Q: What does r²SCAN+rVV10 give for Tl3BiS3 in R3m?
A: The density ρ is 7.81 g/cc and the atomization energy per atom is 3.11 eV per atom.